PBE gives Si substituting for Al in TiTaAlC (P-3m1) (1 in 8) a density of states within about 0.4 eV of the Fermi level of 0.327 states/eV per atom. PBE gives the neutral Be vacancy (VBe) in hexagonal BeSe (P63mc) (-3% biaxial strain in the (0001) plane, 36-atom supercell) a net spin moment of the cell of 0.000 μB and a largest spin moment on one atom of 0.000 μB. LDA gives the (110) orthorhombic PdCdO2 surface (Pmna) (t_film = 3.5 Å) a calculated band gap of 0.56 eV. HSE06 gives SnSiS2Se2 (Pm) a calculated smallest direct gap of 1.486 eV. LDA gives rhombohedral Ga2GeTe (R3m) a lattice constant a of 4.153 Å, a lattice constant c of 20.47 Å, a density of 5.534 g/cm³, a mean distance to the nearest neighbour of 2.491 Å and a shortest distance between two atoms of 2.417 Å. PBEsol predicts that a sheet of Ge10SiCP12 has an ionization energy of 5.71 eV. PBE gives the neutral Si vacancy (VSi) (site 3 of 3) in orthorhombic BaSi2 (24-atom simulation cell) a mean outward shift of the defect site's first shell of neighbours of -0.086 Å and a largest shift of a host atom of 0.180 Å. r2SCAN gives Ag2ReTcO8 (I-4) a mean electron mass of 1.26 m_e. In the lab, bulk SnSe2 (CdI2 type (C6), P-3m1) shows a smallest direct gap of 1.62 eV (direct transition, optical absorption). PBE+D3(BJ) gives a two-dimensional structure of CdI2-type SnSe2 (2-layer slab) a calculated smallest direct gap of 0.946 eV. PBE+D4 predicts that a two-dimensional structure of ordered Mg0.25Cd0.75I2 has an electron affinity of 4.01 eV. PET-OMAD-S+D3(BJ) (machine-learned potential) gives monoclinic ordered BiSbS0.5Te0.5Se2 (Pm) an energy of formation of -0.31 eV/atom. PBEsol gives substitutional As on the Si site (AsSi) (site 1 of 3) in orthorhombic ordered Sn0.5Ge0.125Si0.375 (Pmm2) (with 8.33% arsenic) a calculated gap between filled and empty levels of 0.000 eV. PBEsol predicts that a (101) film of HfO2 (about 9 Å thick) has an ionization energy of 6.81 eV. PBE gives the neutral S vacancy (VS) (site 5 of 5) in trigonal Zn5HgS5Te (P3m1) (36-atom simulation cell) a mean outward shift of the defect site's first shell of neighbours of -0.324 Å and a largest shift of a host atom of 2.197 Å. LDA gives the (001) rocksalt PbSe surface (Fm-3m) (t_film = 9.4 Å) an ionization energy of 4.59 eV. r2SCAN gives the (001) orthorhombic NiLaMg2 surface (Cmcm) (t_film = 12.4 Å) (remark: doubtful: it includes the strain energy of another functional's geometry) a surface energy of 0.98 J/m2.